1. superlattice of alternating rutile TiO2 and ZrO2 layers in the (100) orientation, period of 3 + 1 cation planes, relaxed to zero stress, P2, referred to the parent rutile axes: PBEsol on r2SCAN+rVV10 geometries (remark: not checked against measurements) average a-axis dynamical effective charge of titanium 5.81 e, ⟨Z*_bb⟩ of Ti 6.11 e, mean Z*_cc(Ti) 6.94 e, average a-axis dynamical effective charge of zirconium 6.70 e, ⟨Z*_bb⟩ of Zr 5.93 e, mean Z*_cc(Zr) 6.40 e
2. otherwise H-covered Si(110), reaction AsH2C(CH3)3(g) → AsHC(CH3)3* + H* (dissociative adsorption) at two top atoms that surface each other across a trough (bare Si and bare Si), 1.25 nm² cell: HSE06-D3(BJ)//r2SCAN+rVV10 (remark: not checked against measurements; that state lies past the path's highest saddle) precursor-state adsorption energy before reaction (negative = bound) -1.42 eV
3. tetragonal molybdenum disilicide (MoSi2) (I4/mmm, No. 139), randomly placed Mo vacancies, 5.8 defects per 100 lattice sites, i.e. 17% of the Mo sublattice: DFT (PBEsol) typical d_NN(Mo–Mo) 3.14 Å, typical nearest-neighbor distance from Mo to Si 2.56 Å, typical d_NN(Si–Si) 2.55 Å
4. gas-phase dissociative electron attachment e⁻ + Hf(NMe2)2(OH)2 → Hf(NMe2)(OH)2 + NMe2⁻: PBE0-D3(BJ)//ωB97X-D3(BJ) (remark: not checked against measurements) thermodynamic threshold (T = 0 K) 3.40 eV
5. ZnInGaO4 (R3m), Cr on Ga's site: DD-RSH-CAM (remark: this method missed its lab check on levels) zero-phonon transition energy for electron capture by the q = +1 defect 2.56 eV, relaxation energy E_rel (electron capture, initial charge +1) 1.55 eV, avg. phonon energy (e⁻ capture at q = +1) 88 meV, Huang–Rhys factor (lower bound) for electron capture in the +1 charge state 17.7, classical electron capture barrier for charge state +1 0.17 eV, E_em (radiative e⁻ capture, initial charge +1) 1.01 eV
6. monoclinic (P21/c) Hf0.5Zr0.5O2 with Ga on 9.38% of the cation sites and V on 9.38% of the cation sites, stress-free, one quasi-random Hf13Zr13Ga3V3O64 cell: r2SCAN meta-GGA average low-frequency dielectric constant at constant strain 21.6, lowest principal static dielectric constant at constant strain 16.7, intermediate principal clamped static permittivity ε^S 22.8, highest principal static relative permittivity at constant strain 25.4
7. orthorhombic zirconium dioxide (ZrO2) (Pca21, No. 29), manganese substituting for zirconium (MnZr): HSE06 hybrid DFT (remark: this charge state isn't settled) d_min(Mn–O), q = -1 1.92 Å, manganese displacement from the lattice site in the -1 charge state 0.25 Å, d_min(Mn–O), q = -2 2.09 Å, manganese displacement from the lattice site in the -2 charge state 0.11 Å
8. (Sr, Sn)-codoped w-AlN with Sr on 12.5% and Sn on 12.5% of cation sites, σ = 0, single SQS configuration, Al36Sr6Sn6N48: HSE06 hybrid DFT (remark: not checked against measurements) a 3.259 Å, unit-cell dimension along the c axis 5.206 Å
9. Ge-doped polar orthorhombic Hf0.5Zr0.5O2 (Pca2₁) with Ge on 3.12% of cation sites, no applied stress, random alloy modelled by one Zr16Hf15GeO64 SQS, single-domain, axis convention: 1 the longest axis, 3 parallel to P on the fluorite-referenced branch: r2SCAN meta-GGA (remark: not checked against measurements) 33 component of the piezoelectric stress tensor e -1.47 C/m², 31 component of the piezoelectric stress tensor e -2.17 C/m², 32 component of the piezoelectric stress tensor e -1.70 C/m², 15 component of the piezoelectric stress tensor e -0.38 C/m², 24 component of the piezoelectric stress tensor e 0.75 C/m²
10. a-InGaZnO (In:Ga:Zn = 1:3:6), Zn atom (bonded to 4 O; 3.70 Å from the defect) at an O vacancy holding one H (charge +1; as H on metal; the missing O was bonded to 2 Ga and 2 Zn; nearest metals Ga at 1.9 Å, Zn at 2.1 Å, Zn at 2.5 Å, Ga at 3.0 Å and Zn at 3.1 Å): HSE06 on r2SCAN geometries (remark: such values missed their lab check; a learned potential made the glass) ⁶⁷Zn quadrupole coupling C_Q (eQV_zz/h) -12.5 MHz
11. the reaction BF* → B* + F* on Mo(110): RPBE//rev-vdW-DF2 (remark: not checked against measurements) ΔE_rxn (species adsorbed separately) 0.55 eV
12. amorphous Si3N4 film surface with NH2 and NH site densities of 4.3 and 4.3 nm⁻², respectively, reaction [C5H7O2]* + Ru(PhEt)(Et-chd) → [C5H7O2]Ru(PhEt)* + Et-chd (Ru(PhEt)(Et-chd) = (1-ethyl-1,4-cyclohexadiene)(ethylbenzene)ruthenium) at a full inhibitor layer of acetylacetone (enol) (bound by Hacac + NH2* → C5H7O2* + NH3; 3.4 per nm²), less one molecule per cell,, 1.16 nm² periodic slab, gas held at 10 Pa: transition-state theory on r2SCAN+rVV10 (remark: not checked against measurements; its edge-sharing tetrahedra may be unusually reactive; no saddle was found; one patch of a glass that a learned potential made; the products lie above the transition state; the slab has a lower form; with estimated vibrations) log10 γ (γ = reaction probability per collision) at 250 °C -20.1
13. MoSe2 (5 layers, AbA BcB CaC AbA BcB stacking order), bottom-up stacking notation, uppercase anions: optB86b-vdW (remark: not checked against measurements) Δz between the facing atomic planes of layers 1 and 2 (bottom layer = 1) 3.168 Å, Δz between the facing atomic planes of layers 2 and 3 (bottom layer = 1) 3.168 Å, Δz between the facing atomic planes of layers 3 and 4 (bottom layer = 1) 3.168 Å, Δz between the facing atomic planes of layers 4 and 5 (bottom layer = 1) 3.168 Å
14. bare NiSi(010) surface, indexed in Pnma with b as the shortest axis, etch step CH3Cl(g) → CH3 (on 1 Si) + Cl (on 1 Si) (CH3Cl breaking its C-Cl bond), A = 1.13 nm² per surface cell: transition-state theory on r2SCAN+rVV10 (remark: not checked against measurements; a structure isn't fully relaxed; the surface is metastable, as it has a lower form) log10 of the rate per vacant site in s⁻¹ for barrier crossing from the gas phase, 1 Torr and 25 °C -0.9, log10 of the rate per vacant site in s⁻¹ for barrier crossing from the gas phase, 1 Torr and 250 °C 0.4, log10 of the rate per vacant site in s⁻¹ for barrier crossing from the gas phase, 1 Torr and 600 °C 1.4, log10 k (k in s⁻¹) at 25 °C, starting from the adsorbed state 0.6, log10 k (k in s⁻¹) at 250 °C, starting from the adsorbed state 5.7, log10 k (k in s⁻¹) at 600 °C, starting from the adsorbed state 8.4
15. amorphous SiO2 surface with an OH density of 4.1 nm⁻², reaction OH* + benzotriazole → C6H4N3* + H2O, 1.45 nm² periodic slab, gas held at 10 Pa: transition-state theory on optB88-vdW//r2SCAN+rVV10 (remark: r2SCAN+rVV10 missed its lab check on sticking probabilities; one patch of a glass that a learned potential made; the slab has a lower form) log10 of the site-normalized net reaction rate in s⁻¹ at 150 °C, with competing channels neglected -3.2, log10 of the site-normalized net reaction rate in s⁻¹ at 250 °C, with competing channels neglected -0.2, log10 of the site-normalized net reaction rate in s⁻¹ at 350 °C, with competing channels neglected 0.1, log10 of the site-normalized net reaction rate in s⁻¹ at 450 °C, with competing channels neglected -0.2
16. clean RuAl(110) surface, O atom (in C5CrO5; bonded to C, and to Ru of the surface; one of 2 alike) of reacted Cr(CO)6 (split into C5CrO5 (on Al and Ru) and CO (on Al and Ru)), adsorbate coverage of 1.00 per nm²: PBEsol ΔSCF on r2SCAN+rVV10 geometries (remark: not checked against measurements; other products may be lower) ΔE_B(O 1s) relative to C-bonded O in Cr(CO)6 gas with the surface's pre-adsorption work function added -4.16 eV
17. gas-phase dissociative ionization e⁻ + ZnCl2(OMe2) → ZnCl(OMe2) + Cl⁺ + 2 e⁻: B2GP-PLYP-D3(BJ)//ωB97X-D3(BJ) (remark: not checked against measurements) thermodynamic threshold (T = 0 K) 17.48 eV
18. La-doped polar orthorhombic Hf0.5Zr0.5O2 (Pca2₁) with La on 6.25% of cation sites and charge-compensating vacancies on 1.56% of O sites, film orientation (111), biaxial strain +1%, alloy model: one Hf15Zr15La2O63 SQS, domain state: single, tensor axes: 1 = long axis, 3 = P direction from the fluorite reference: r2SCAN meta-GGA (remark: not checked against measurements) second-order elastic constant C44 81 GPa, second-order elastic constant C55 66 GPa, second-order elastic constant C66 101 GPa
19. a-InGaZnO (In:Ga:Zn = 4:1:1), O atom (bonded to 2 Ga and 1 Zn; 2.64 Å from the defect) at an O vacancy holding one H (charge +1; as H on metal; the missing O was bonded to 2 In and 2 Ga; nearest metals Ga at 1.8 Å, Ga at 2.0 Å, In at 2.3 Å, In at 2.4 Å and Ga at 3.4 Å): HSE06 on r2SCAN geometries (remark: such values missed their lab check; a learned potential made the glass) C_Q(¹⁷O) 4.18 MHz
20. Hf(NEtMe)4 adsorbed on bare Co(0001), molecularly adsorbed at 0.68 per nm²: r2SCAN+rVV10 Q_Bader(adsorbate), net 0.02 e, adsorbate-induced work function change -1.49 eV, absolute net spin population of the adsorbate from Hirshfeld analysis 0.19 μB
21. Cu(C2H7NO)(H2O)2⁺ (aq), T-shaped, singlet, ligand bound by 1 amine N, protonated at alcohol O; ligand, in any protonation state: ethanolamine: ωB97M-V/SMD//B3LYP-D4 with no outer waters E(HOMO) -8.796 eV, LUMO eigenvalue (state may have diffuse character) 0.581 eV, implicit-solvent free energy of solvation -267.5 kJ/mol, dipole moment in the center-of-mass frame 5.29 D
22. wurtzite aluminum nitride, nitrogen–aluminum divacancy (VN–VAl), charge -1, spin 1/2, about Cs symmetry, nucleus: Al with 4 N at 1.85 to 1.91 Å, 3.03 Å from the atom with the most spin, mean of 2 alike: HSE06 hybrid DFT (remark: the isotropic part lacks core polarization) ²⁷Al isotropic hyperfine coupling constant 11.1 MHz, axial part b of the aluminum-27 hyperfine interaction (A∥ = A_iso + 2b) 0.94 MHz
23. AlClF2* → AlClF* + F* on Al/Co-terminated CoAl(110): optB88-vdW//rev-vdW-DF2 (remark: the same calculation in rev-vdW-DF2 missed its lab check) transition-state energy relative to the adsorbed reactant 0.72 eV, E_TS − E(gas-phase reactant) -1.29 eV
24. B1 MgO with 4 substitutional Be on the Mg sublattice per 16-formula-unit supercell, (111) layer, ε_biaxial = -1%, one quasi-random configuration, SG P1, pseudocubic setting with a ≤ b ≤ c: DFT-LDA (remark: the same calculation in r2SCAN+rVV10 missed its lab check; for one orientation of the dopants; r2SCAN+rVV10 missed a lab check of how strain shifts anatase's soft mode) soft-mode frequency ω_s in the a direction 374 cm⁻¹, wavenumber of the soft transverse optical phonon polarised along b 390 cm⁻¹, polar soft-mode frequency ω_SM along c 402 cm⁻¹, fraction of the a-axis ionic permittivity due to the soft mode 0.07, ratio of the soft-mode dielectric strength to the ionic permittivity along b 0.08, soft-mode share of the c-axis lattice permittivity 0.13
25. initially bare Cu(111), after adsorbing 18.2 Cl per nm², 0.66 nm² cell: r2SCAN+rVV10 (remark: a rebuilt layer, which a real surface needn't reach; r2SCAN+rVV10's magnetism here may be an artefact) N_broken (back bonds, per cell) 38
26. gas-phase ion-pair formation e⁻ + SiMe3(OMe) → SiMe3⁺ + OCH3⁻ + e⁻: r2SCAN-D4//ωB97X-D3(BJ) (remark: not checked against measurements) thermodynamic threshold (T = 0 K) 9.61 eV
27. post-reactive complex for Si(OCH3)4 + Al(CH3)3 → Si(CH3)(OCH3)3 + Al(CH3O)(CH3)2 (ligand exchange, gas phase), spin-zero state: r2SCAN-D4//ωB97X-D3(BJ) (remark: not checked against measurements) enthalpy minus the summed enthalpies of the isolated reactants, all at 298 K -122.5 kJ/mol
28. removal of one oxygen atom from an isolated AsOCl molecule to leave AsCl: ωB97M-V//ωB97X-D3(BJ) (remark: not checked against measurements) BDE(0 K) 5.12 eV
29. MFM capacitor at V = 0 (film: Pca21 Hf0.5Zr0.5O2 (001), both electrodes: W (110)), 8 cation planes thick, ordered alloy, bcc W strained to fit the film, abrupt single-domain model, polarization counted from cubic fluorite, with 1 O removed for each outermost cation at its top interface, at the bottom electrode: TASK on r2SCAN+rVV10 geometries (remark: the same calculation in r2SCAN+rVV10 missed its lab check; includes any change in the interface's bonding) change in electron barrier height on polarisation reversal (pointing away from the electrode minus towards it) -0.64 eV
30. β-Ga2O3 (C2/m), C on O's site next to N on O's site, charge -1, at a 3-fold site of O, C1 but nearly Cs symmetry, local vibrational mode: the 2nd highest of 2, shared by the defect's C and N: r2SCAN meta-GGA (remark: may lie within the host's longitudinal optical band) kinetic energy distribution (KED) fraction for the C atom in the defect 0.59, kinetic energy distribution (KED) fraction for the N atom in the defect 0.33
31. amorphous In-Ga-Zn oxide (In:Ga:Zn = 2:2:1), Zn atom (bonded to 5 O; to 4 O without the defect; 3.75 Å from the defect) at interstitial H (charge -1; as H on metal; nearest metals Zn at 1.6 Å, In at 2.0 Å, In at 3.3 Å, Ga at 3.4 Å and In at 3.6 Å): r2SCAN meta-GGA (remark: such values missed their lab check; a learned potential made the glass; usually not the lowest form at this charge; includes a lasting rearrangement of the glass) ⁶⁷Zn quadrupole coupling C_Q (eQV_zz/h) 12.8 MHz, EFG asymmetry parameter η 0.81
32. hexagonal LaNiIn (P-62m, No. 189), r²SCAN geometry: LAK ⟨v_F⟩ 3.47 ×10⁵ m/s